1. ZrPb₂O₄ in I4/mmm, keeping the Ba₂ZrO₄ lattice: DSH calculated smallest direct gap 3.087 eV
2. Ga2BPAs2 in Imm2, +3% biaxial strain in the (001) plane: r²SCAN calculated smallest direct gap 0.880 eV
3. CO₂-III in Cmce, +0.75% (010) biaxial strain: rVV10 calculated smallest direct gap 6.765 eV
4. Na₂H₄InO₄Cl in P4/nmm: GW (G₀W₀@r²SCAN) calculated smallest direct gap 6.422 eV